Simulation summary

| crystal | case | method | remark | C_Q(¹⁷O) [MHz] |
|---|---|---|---|---|
| amorphous InGaZnO4 quenched at 270 K/ps | O atom (bonded to 2 Ga and 2 Zn; 2.94 Å from the defect) at interstitial H (charge -1; as a hydroxyl; nearest metals Ga at 2.3 Å, Ga at 2.3 Å, Zn at 2.4 Å, Zn at 2.5 Å and In at 3.2 Å) | HSE06 on r2SCAN geometries | such values missed their lab check; a learned potential made the glass; metals trap two of the electrons, and in HSE06 such forms are almost never as stable as charge +1; includes a lasting rearrangement of the glass | -3.67 |